Calculations on the reaction MoCl5 → MoCl4* + Cl* at a full inhibitor layer of (dimethylamino)trimethylsilane (bound by SiMe3(NMe2) → SiC4H12N* + CH3*; 0.9 per nm²) on bare amorphous Al2O3 (1.11 nm² cell, gas at 10 Pa) with transition-state theory on rev-vdW-DF2//r²SCAN+rVV10 (remark: not checked against measurements; an unconfirmed saddle; one patch of a glass that a learned potential made; with estimated vibrations) yield a Arrhenius activation energy of the reaction from the adsorbed state (400 °C) of 0.61 eV, a log10 of the rate constant of the reaction from the adsorbed state in s⁻¹ (400 °C) of 8.7, a log10 of the reverse rate constant in s⁻¹ (400 °C) of 8.5 and a log10 of the forward rate per site in s⁻¹, ignoring the reverse reaction (400 °C) of 3.3.